First-principles data

- tetragonal LaCu2Sn2 (P4/nmm, tetragonal): r2SCAN, for its lowest face surface energy 0.97 J/m², work function 4.04 eV
- orthorhombic Th3Co2Si3 (Cmcm, orthorhombic): r2SCAN, for its lowest face surface energy 1.10 J/m², work function 3.10 eV
- monoclinic Bi2In3O8 (C2/m, monoclinic): r2SCAN, for its lowest face surface energy 0.25 J/m², work function 4.80 eV
- cubic magnesium sulfide (F-43m, cubic): r2SCAN, for its lowest face surface energy 0.68 J/m², ionisation energy of the face 6.61 eV
- orthorhombic ScMoGe (Pnma, orthorhombic): r2SCAN, for its lowest face surface energy 1.76 J/m², work function 4.30 eV
- cubic Sc3ZrN4 (Pm-3m, cubic): r2SCAN, for its lowest face surface energy 1.47 J/m², work function 2.19 eV
- orthorhombic germanium monosulfide (Cmcm, orthorhombic): r2SCAN+D4, for its lowest face surface energy 0.11 J/m², ionisation energy of the face 5.10 eV
- rhombohedral arsenic telluride: r2SCAN+D4, for its lowest face surface energy 0.15 J/m², ionisation energy of the face 4.97 eV